Calculations on NdZn11 (space group I41/amd) (temperature: 1070, phases: melt) with r2SCAN meta-GGA yield a mass density ρ of the liquid phase at 1070 K from first-principles MD of 6.63 g/cm³, an average diffusion constant of atoms in the liquid at T = 1070 K by ab initio MD of 2.1 10⁻⁵ cm²/s and an electronic density of states at the Fermi level of the liquid at 1070 K from ab initio molecular dynamics of 0.33 per eV and atom.